Calculated properties

We ran BEEF-vdW on AlIn4SbP4 in Imm2 and found that its formation energy from the elements is -0.23 eV per atom. When Ga3Ni3Ru2FeMn3 in Imm2 is calculated with r2SCAN+rVV10, the formation energy from the elements is -0.31 eV per atom.